compound  system  theory  remark  core-level In 3d binding-energy shift (relative to its element's mean in the defect-free film) [eV]
amorphous mixed oxide of indium, gallium and zinc in the atomic proportions 3:1:2  In atom (neighbours O at 2.05, 2.09, 2.09 and 2.11 Å; nearest metal Zn at 3.14 Å; 2.36 Å from the defect) at an O vacancy (charge +2; the missing O was bonded to 2 In and 2 Zn; nearest metals Zn at 2.1 Å, In at 2.4 Å, In at 2.5 Å, Zn at 2.5 Å and In at 3.2 Å)  r2SCAN ΔSCF  not checked against measurements; a learned potential made the glass; without the cell's charged background, about 0.2 eV higher per unit of positive charge  0.56